crystal; space group; system; theory; calculated minimum direct energy gap [eV]; lab value
C; Fd-3m, cubic; under 20 GPa; HSE06@PBE; 7.084; C (diamond, Fd-3m) at ambient pressure: smallest direct gap = 7.3 eV (Γ25'v to Γ15c)